{"compound": "BaSr2PbO5", "space_group": "P-42m", "method": "HSE", "remark": "doubtful: the cell and its end members may not have kept one structure", "energy of mixing from Ba3PbO5 and Sr3PbO5 in the P-43m structure [meV/atom]": 5.361}
{"compound": "Ba2 O5 Pb1 Sr1", "space_group": "P-42m", "method": "B3LYP", "remark": "doubtful: it includes the strain energy of another functional's geometry", "energy of mixing from Ba3PbO5 and Sr3PbO5 in the P-43m structure [meV/atom]": 5.146}